Computed values

## tetragonal ordered In0.5Al0.5P (P-4m2, No. 115), Ag on the In site (Ag_In)
hybrid DFT (HSE06) results
closest silver–phosphorus distance, charge state -2: 2.49 Å
magnitude of the Ag displacement from its lattice site for defect charge -2: 0.01 Å